First-principles data

Q: What does HISS give for the v_O-v_O complex in IGZO [P2/m, no. 10] (ordered-cation model, O site with local environment In×3, Zn×1, mean 2.12 Å, and O site with local environment In×3, Zn×1, mean 2.12 Å, N↑ − N↓ equivalent to 1 μB at q = +1 and 0 μB at q = 0, q = 0 not in its lowest-energy configuration but a metastable one) (remark: one charge is never the lowest (negative U); such values missed their lab check)?
A: The emission width at 0 K (hole capture at charge 0) is 0.41 eV.